Simulation summary

Pd at the fcc Cu Σ5 (210)[001] symmetric tilt GB, X_Cu substitutional at the GB, distance to GB plane 1.1 Å, one X atom per 0.86 nm² | DFT-r2SCAN (remark: this method missed its lab check) | segregation energy from a substitutional site in bulk Cu (negative if bound) 0.11 eV